First-principles data

Pb5ZnS4Se2 [C2/m]
functional: SevenNet-l3i5 (machine-learned potential)
min. optical phonon freq. at Γ (imag. as negative): -96.28 cm^-1